Simulation summary

At the r2SCAN level, LaRuGa$_{4}$ (space group Pmma) shows an abs(C$_{Q}$) for Ru of 10.2 MHz and a highest nuclear quadrupole resonance frequency of ruthenium of 2.75 MHz.
According to r2SCAN+rVV10, RbZnP (space group P-6m2) has a mean atomic volume of 25.6 A^3/atom.
According to r2SCAN+rVV10, Cs$_{3}$HClF (space group P2$_{1}$/m) has an average Bader charge of Cs of 0.83 e, an average Bader charge of H of -0.75 e, an average Bader charge of Cl of -0.86 e and an average Bader charge of F of -0.88 e.
At the r2SCAN level, Zr$_{4}$GaSb (space group P4/mcc) shows a d$_{NN}$(Ga–Ga) of 2.82 angstrom, a d$_{NN}$(Sb–Sb) of 2.82 angstrom and a shortest Zr–Ga bond length of 2.87 angstrom.